{"formula": "ordered Hf0.75Zr0.25S2", "sg": "P2/m", "xc": "SCAN", "remark": "doubtful: it includes the strain energy of another functional's geometry", "ΔE vs. R-3m order [meV atom⁻¹]": 0.111}
{"formula": "Zn2AuAl", "sg": "P4/mmm", "xc": "r2SCAN", "remark": "doubtful", "D(E) averaged from about 0.2 eV below to about 0.2 eV above E_F [states/eV per atom]": 0.268, "Fermi-surface average of v_F [10⁵ m/s]": 11.53}
{"formula": "FeAl5V2", "sg": "Cmmm", "xc": "PBEsol", "net spin moment [Bohr magnetons per atom]": 0.54}
{"formula": "Cu4Ni3Fe", "sg": "I4/mmm", "case": "at 15 GPa", "xc": "r2SCAN", "D(E) averaged from about 0.2 eV below to about 0.2 eV above E_F [states/eV per atom]": 0.778, "spin polarization P close to the Fermi level [%]": -43.99, "maximum atom-resolved spin moment [Bohr magnetons]": 3.016}